Calculated properties

## Sc2Co2O3Se2 (Immm)
r²SCAN+U results
total magnetic moment per atom: 0.00 μ_B/atom

## Sc2SnTe (R-3m)
DFT (r2SCAN) results
total magnetic moment per atom: 0.00 μ_B/atom

## C54 Al2Ru
DFT (r2SCAN) results
total magnetic moment per atom: 0.00 μ_B/atom

## Bi4NbTi4 (I4/m)
DFT-PBEsol results
total magnetic moment per atom: 0.00 μ_B/atom